Computed values

Compound  Space group  Case  Method  V/N [Å^3/atom]
Fe7Cr6  R-3m  +1% biaxial strain in the (0001) plane  MEAM (force field)  12.4